DFT results

* CaPbCdF₆ (P3m1): r2SCAN+rVV10 density 6.09 g/cm³, energy above competing phases 27 meV/atom, cohesive energy 4.44 eV/atom
* infinite-layer barium cuprate: r2SCAN+U density 6.39 g/cm³
* CaMg₂Te₃ (P6₃/mmc): r2SCAN density 4.62 g/cm³, energy above competing phases 60 meV/atom, cohesive energy 3.34 eV/atom
* TiTa₁₅Pt₁₆Ga₁₆ (I4̄3m): PBEsol density 13.51 g/cm³, states at Fermi level 0.29 per eV per atom
* Ta6Ga2Ge9As (C2): r2SCAN density 11.25 g/cm³, energy above competing phases 54 meV/atom, cohesive energy 5.29 eV/atom, states at Fermi level 0.36 per eV per atom
* ZnP3Cl2 (P2): r2SCAN density 2.43 g/cm³, cohesive energy 3.03 eV/atom
* ScTiC (Pmmn): r2SCAN density 3.81 g/cm³, cohesive energy 6.11 eV/atom, states at Fermi level 0.706 per eV per atom
* Sc₁₀Zr₁₀Ru₁₅Ag₉Si (I4): r2SCAN density 8.21 g/cm³, energy above competing phases 44 meV/atom, cohesive energy 5.51 eV/atom, states at Fermi level 0.31 per eV per atom
* In₂Zr₆P₃S₆ (R32): r2SCAN density 4.61 g/cm³, energy above competing phases 67 meV/atom, cohesive energy 5.36 eV/atom, states at Fermi level 0.20 per eV per atom
* Pt₂Ge (I4/mmm): r2SCAN density 15.23 g/cm³, energy above competing phases 82 meV/atom, cohesive energy 5.41 eV/atom, states at Fermi level 0.29 per eV per atom
* (NH₄)₃Zn₅In₂F₁₅ (C2): r2SCAN density 4.30 g/cm³, energy above competing phases 19 meV/atom, cohesive energy 3.51 eV/atom
* Sc₂Ni₉Ir (P6̄m2): r2SCAN density 8.65 g/cm³, energy above competing phases 60 meV/atom, cohesive energy 5.02 eV/atom, states at Fermi level 0.86 per eV per atom